DFT results

freestanding Ga2O3 membrane with (100) faces and 6 cation layers, taken from the β polymorph (C2/m), indexed on a 12.2 × 3.0 × 5.8 Å cell, 2×1 cell, with 1 × (O added as a peroxide) on each face per 35 Å² cell; r2SCAN+rVV10 (remark: not checked against measurements; rough); singlet-to-triplet excitation energy 3.5 eV
freestanding (001)-oriented tetragonal ZrO2 (P42/nmc) thin film with a thickness of 6 cation layers, hkl for a 3.6 × 3.6 × 5.2 Å cell, 1 O_ads (peroxo) per 26 Å² cell per side; r2SCAN+rVV10 (remark: not checked against measurements; rough); singlet-to-triplet excitation energy 3.9 eV
freestanding (110)-oriented tetragonal Hf0.5Zr0.5O2 (P42/nmc) thin film with a thickness of 6 cation layers, indexing cell 3.6 × 3.6 × 5.2 Å, alternate-plane Hf/Zr order, adsorbate per face: 1 O as peroxide per 26 Å²; r2SCAN+rVV10 (remark: not checked against measurements; only metastable; rough); singlet-to-triplet excitation energy 3.9 eV
(0001)-cut slab of B4 (wurtzite, P63mc) AlN with 6 cationic layers and vacuum on both sides, cell: 2×2, cell area: 33 Å², adsorbates per cell: 3 × (Cl⁻ on positive face + H⁺ on negative face); r2SCAN+rVV10 (remark: not checked against measurements; rough); singlet-to-triplet excitation energy 4.6 eV